| crystal | symmetry | theory | electronic permittivity by r2SCAN |
|---|---|---|---|
| Ba2GeSe4 | P21/m | r²SCAN | 5.50 |
| NaNbO3 | R3c | r²SCAN | 4.78 |
| ordered Mg0.4Zn0.6Se0.2S0.8 | Imm2 | r²SCAN | 4.85 |
| Al6Ge5 | R-3c | r²SCAN | 27.41 |
| CsSb2O4(PO4) | C2/m | r²SCAN | 2.87 |
| LaAg5F8 | I-4m2 | r²SCAN | 3.29 |
| CsLi2PSe4 | I-42m | r²SCAN | 4.44 |
| Sr3Ga3Ge2NbO14 | P321 | r²SCAN | 3.45 |
| K2Pt(CN)4 (dipotassium tetracyanoplatinate) | Pccn | r²SCAN | 2.94 |
| Lu2WO6 | P2/c | r²SCAN | 4.66 |
| Zn3SeS2 | P3m1 | r²SCAN | 5.75 |
| Ba2NF | R-3m | r²SCAN | 4.82 |
| MgGa2O4 (magnesium gallium oxide) | P21/c | r²SCAN | 3.11 |
| BaYCuS3 | Cmcm | r²SCAN | 6.03 |
| ordered Hf0.5Zr0.5O2 | P21/c | r²SCAN | 4.52 |
| SiAs4Se8 | P-4 | r²SCAN | 7.18 |
| ordered Cd0.8Zn0.2S | R3m | r²SCAN | 5.51 |
| Nd3TaO7 | Cmcm | r²SCAN | 4.46 |
| In7SbSi8O28 | C2 | r²SCAN | 3.37 |
| pyrochlore praseodymium zirconate | - | r²SCAN | 4.45 |
| Ba3Si4P6 | P21/m | r²SCAN | 8.69 |
| CdIn4As4S | R3m | r²SCAN | 11.71 |
| RbLaW2O8 (rubidium lanthanum tungstate) | C2/m | r²SCAN | 3.86 |
| CdGa2SnAs4 | I-42m | r²SCAN | 13.61 |
| LuScN2 | R-3m | r²SCAN | 10.66 |
| Ca2GeO4 (dicalcium germanate) | Pnma | r²SCAN | 3.00 |
| ZnSiF6 (zinc fluosilicate) | R-3 | r²SCAN | 2.13 |
| HfW2O8 (hafnium tungstate) | C2/c | r²SCAN | 4.31 |
| BiScO4 | Cmmm | r²SCAN | 5.39 |
| ordered Ba0.5Ca0.5Ga2O4 | Imm2 | r²SCAN | 3.33 |
| K3SbSe3 | P213 | r²SCAN | 4.13 |
| BaZnOS (barium zinc oxysulfide) | Cmcm | r²SCAN | 4.75 |